Compound	Space group	System	Functional	Result	observed
Ag2ZnGeSe4	I-42m	-	HSEsol	calculated smallest direct gap 0.688 eV	-
U2Ta	P6/mmm	-	PET-MAD-S 1.6 (machine-learned potential)	shear modulus (Hill average) 28.97 GPa; Young's modulus (Hill average) 80.01 GPa; elastic constant C11 190.7 GPa; elastic constant C12 137.8 GPa; elastic constant C13 77.95 GPa; elastic constant C33 114.1 GPa	-
La4O3	I4/mmm	+1% biaxial strain in the (001) plane	optB88-vdW	density of states within about 0.2 eV of the Fermi level 0.767 states/eV per atom	-
Cd3NbAu4	P4/mmm	-	DFT (r2SCAN)	elastic constant C33 144.5 GPa; elastic constant C44 44.80 GPa; Poisson's ratio (Hill average) 0.391; longitudinal speed of sound in a polycrystal 3.420 km/s; transverse speed of sound in a polycrystal 1.450 km/s; elastic Debye temperature 184.9 K	-
Al4SnSiTe2	I-4	+2% biaxial strain in the (001) plane	PET-OMAD-S+D3(BJ) (machine-learned potential)	volume 27.6 Å³/atom	-
Cs2YScO4	P-3m1	-	DFT (r2SCAN)	bulk modulus 93 GPa	-
InAl5As3P3	P3m1	-	GFN1-xTB (tight binding)	volume 22.3 Å³/atom	-
Ag2HgSnSe3Te	Cm	-	DFT-PBEsol	lattice constant a 8.716 Å; lattice constant b 8.580 Å; lattice constant c 7.483 Å; density 6.514 g/cm³; mean distance to the nearest neighbour 2.617 Å; β of the conventional cell 125.0 °	-
Sb2AsS2	C2/m	+1.5% biaxial strain in the (001) plane	HSE06+D3	lattice constant a 10.96 Å; lattice constant b 3.991 Å; lattice constant c 12.40 Å; density 5.178 g/cm³; mean distance to the nearest neighbour 2.450 Å; shortest distance from S to its first shell of neighbours 2.424 Å	unstrained Sb2AsS2 (pääkkönenite, C2/m): density 5.21 g/cm³ (calculated from X-ray cell)
ZrNb2VN4	P2/m	spins ferromagnetic	AM05	net moment 0.11 μB/atom	-
Cd3Hg2Zn3S8	P3m1	-0.5% uniaxial strain along [0001]	DFT (r2SCAN)	hole mass (harmonic mean over directions) 0.390 m_e; energy relative to the unstrained cell 0.185 meV/atom; uniaxial stress, positive in tension -0.438 GPa	-
KLaO2	P63/mmc	-	DFT (r2SCAN)	energy of formation -2.91 eV/atom	-
Ni2CoAl3	Cmmm	on the lattice of Ru2CoAl3	DFT (r2SCAN)	net moment 0.27 μB/atom	-
Ir2Pt5Ge3Si5	R3m	-	DFT-PBEsol	volume 16.8 Å³/atom	-
KAlSeTe	P21	-	PET-OMat-S (machine-learned potential)	shear modulus (Hill average) 10.63 GPa; Young's modulus (Hill average) 27.44 GPa; highest zone-centre vibration of the computed cell 364.7 cm⁻¹; energy relative to the I212121 order -14.30 meV/atom; Poisson's ratio (Hill average) 0.290; longitudinal speed of sound in a polycrystal 3.260 km/s	-
YAlCl6	C2	+2% biaxial strain in the (001) plane	rev-vdW-DF2	calculated band gap 4.24 eV	-